Computed values

According to PET-OMAD-S (machine-learned potential), trigonal PbSi5Ge6 in P3m1, no. 156 (-1.5% uniaxial strain along [0001]) has a volume of 22 Å³/atom.
At the PBE level, Cd3CTe in Pmmm (at 2 GPa) shows a volume of 23 Å³/atom.